Calculated properties

gaseous SiMe2(NEtMe), name: (ethylmethylamido)dimethylsilicon
functional: B2GP-PLYP-D3(BJ)//ωB97X-D3(BJ)
remark: not checked against measurements
vertical ionization energy: 6.29 eV
adiabatic ionization energy: 5.31 eV
vertical electron affinity: 0.13 eV
adiabatic electron affinity: 0.76 eV
anion vertical detachment energy: 1.52 eV

gaseous InF2(OH), name: difluoro(hydroxo)indium
functional: CCSD(T)//ωB97X-D3(BJ)
remark: not checked against measurements
vertical ionization energy: 12.40 eV
adiabatic ionization energy: 11.27 eV
vertical electron affinity: 1.02 eV
adiabatic electron affinity: 2.03 eV
anion vertical detachment energy: 3.16 eV

gaseous GaMe(NHMe), name: methyl(methylamido)gallium
functional: B2GP-PLYP-D3(BJ)//ωB97X-D3(BJ)
remark: not checked against measurements
vertical ionization energy: 7.30 eV
adiabatic ionization energy: 6.12 eV
vertical electron affinity: 0.67 eV
adiabatic electron affinity: 1.15 eV
anion vertical detachment energy: 1.46 eV

gaseous SiCl3(NSi2H6), name: trichloro(disilylamino)silane
functional: B2GP-PLYP-D3(BJ)//ωB97X-D3(BJ)
remark: not checked against measurements
vertical ionization energy: 10.24 eV
adiabatic ionization energy: 9.56 eV
adiabatic electron affinity: 0.45 eV
anion vertical detachment energy: 2.80 eV

gaseous Pt(OH)2, name: dihydroxoplatinum
functional: ωB97M-V//ωB97X-D3(BJ)
remark: not checked against measurements; a ground state's spin is unsure; spin-contaminated
vertical ionization energy: 9.74 eV

gaseous Zn(CF3), name: (trifluoromethyl)zinc
functional: CCSD(T)//ωB97X-D3(BJ)
remark: not checked against measurements
vertical ionization energy: 8.52 eV
adiabatic ionization energy: 8.22 eV
vertical electron affinity: 1.60 eV
adiabatic electron affinity: 1.81 eV
anion vertical detachment energy: 2.21 eV

gaseous AlH3(AsH3), name: (arsine)trihydridoaluminium
functional: CCSD(T)//ωB97X-D3(BJ)
remark: not checked against measurements
vertical ionization energy: 10.41 eV
adiabatic ionization energy: 9.17 eV
adiabatic electron affinity (the anion is in loosely held pieces): 0.59 eV
anion vertical detachment energy (the anion is in loosely held pieces): 2.80 eV

gaseous AlCl3(NHMe2), name: trichloro(dimethylamine)aluminium
functional: CCSD(T)//ωB97X-D3(BJ)
remark: not checked against measurements
vertical ionization energy: 11.01 eV
adiabatic ionization energy (the cation is in loosely held pieces): 9.77 eV

gaseous CoI(CO), name: carbonyliodocobalt
functional: B2GP-PLYP-D3(BJ)//ωB97X-D3(BJ)
remark: not checked against measurements; the double hybrid and the other functionals disagree; an electronic state is unsure
vertical ionization energy: 9.34 eV

gaseous EtCpH, name: 1-ethylcyclopentadiene
functional: B2GP-PLYP-D3(BJ)//ωB97X-D3(BJ)
vertical ionization energy: 8.07 eV
adiabatic ionization energy: 7.84 eV

gaseous AlCl2(OiPr), name: dichloro(isopropoxo)aluminium
functional: B2GP-PLYP-D3(BJ)//ωB97X-D3(BJ)
remark: not checked against measurements
vertical ionization energy: 10.86 eV
adiabatic ionization energy: 9.87 eV
adiabatic electron affinity: 0.89 eV
anion vertical detachment energy: 2.32 eV

gaseous PCl2Br, name: bromodichlorophosphine
functional: CCSD(T)//ωB97X-D3(BJ)
vertical ionization energy: 10.23 eV